DFT results

DFT-r2SCAN run on AsLa3Sb2 [P-3m1, no. 164] finished: ρ = 6.09 g/cm3, formation energy with respect to competing phases = 15 meV/atom, E_coh per atom = 4.91 eV atom⁻¹, density of states at the Fermi energy = 0.06 per eV per atom
r²SCAN+rVV10 run on Cl9Cs3Ge2 [P3m1, no. 156] finished: ρ = 3.48 g/cm3, formation energy with respect to competing phases = -3 meV/atom, E_coh per atom = 3.29 eV atom⁻¹
DFT-HSE06 run on Al2P4SiZn [Pc, no. 7] finished: computed band gap = 2.15 eV
r²SCAN+U run on Co2Mg4O8Pt [I4/mmm, no. 139] finished: volume per atom = 10.2 Å³ per atom
DFT-HSE06 run on Rb2O2 [P-62m] finished: computed band gap = 3.73 eV
DFT-r2SCAN run on Be5Co2Fe8Si5 [I4/m, no. 87] finished: largest atom-resolved magnetic moment = 1.34 μB, spontaneous magnetization = 0.00 T, modulus of the electron spin polarization P(EF) = 0.0 %
r²SCAN+rVV10 run on Na3Bi [P63/mmc] finished: ρ = 3.99 g/cm3, formation energy with respect to competing phases = 106 meV/atom, E_coh per atom = 1.88 eV atom⁻¹, density of states at the Fermi energy = 0.12 per eV per atom [lab value: density = 3.7 g/cm³]
a test of r²SCAN's magnetic order (no splitting calculated) run on AgCl3Co2Se [R-3m, no. 166] finished: average altermagnetic spin splitting (HSE06) = 0.000 eV
DFT-PBE run on GdZrN2 [R-3m] finished: shear modulus μ = 138.6 GPa, Young's modulus = 337 GPa
RPBE against the same mixture run on tetragonal copper manganese arsenide, compare: mixture finished: RPBE formation energy with respect to the mixture of competing phases = 72 meV/atom
DFT-PBE run on K2Sn2S5 [C2/c] finished: formation energy from the elements = -0.77 eV atom⁻¹
vdW-DF-cx run on N2PaSr2 [P-3m1, no. 164] finished: formation energy from the elements = -1.14 eV atom⁻¹
r²SCAN+rVV10 run on Cl3NiTl [P6_3/mmc, no. 194] finished: ρ = 5.34 g/cm3, formation energy with respect to competing phases = -15 meV/atom, E_coh per atom = 3.42 eV atom⁻¹
r²SCAN+D4 run on Br3C2N3 [P2_1, no. 4] finished: ρ = 3.04 g/cm3, formation energy with respect to competing phases = 350 meV/atom
DFT-r2SCAN run on NbMn2Co4Si [P4/mmm] finished: largest atom-resolved magnetic moment = 3.37 μB, spontaneous magnetization = 1.32 T, modulus of the electron spin polarization P(EF) = 86 %, ferromagnetic stabilization energy relative to the lowest competing magnetic order = 126.8 meV per magnetic atom
DFT-r2SCAN run on LaLiMg2 [Fm-3m, no. 225] finished: formation energy from the elements = -0.03 eV atom⁻¹